Calculated properties

## HfPt2SSe5 (Cm)
PET-OMAD-S+D3(BJ) (machine-learned potential) results
remark: doubtful: it relaxed to a cell whose proportions differ from the given one's by over 8%
lowest optical phonon at the zone centre (negative if imaginary): 44.17 cm⁻¹

## MoSiC2 (P-4m2)
DFT-r2SCAN results
lowest optical phonon at the zone centre (negative if imaginary): 213.6 cm⁻¹

## TaRh (P21/m)
DFT-HSE06 results
lowest optical phonon at the zone centre (negative if imaginary): 84.37 cm⁻¹

## Y2Mn3OsSi4 (P-4m2)
DFT-PBEsol results
lowest optical phonon at the zone centre (negative if imaginary): 104.0 cm⁻¹

## CsLuO2 (R-3m)
DFT-PBEsol results
lowest optical phonon at the zone centre (negative if imaginary): 49.41 cm⁻¹

## Co2Fe2Ni3 (Cm)
EAM (force field) results
lowest optical phonon at the zone centre (negative if imaginary): 131.7 cm⁻¹

## La3CuPbS7 (P6_3)
DFT-PBEsol results
lowest optical phonon at the zone centre (negative if imaginary): 46.28 cm⁻¹

## Sc2S2Te (P-3m1)
PET-OMat-S (machine-learned potential) results
lowest optical phonon at the zone centre (negative if imaginary): 70.15 cm⁻¹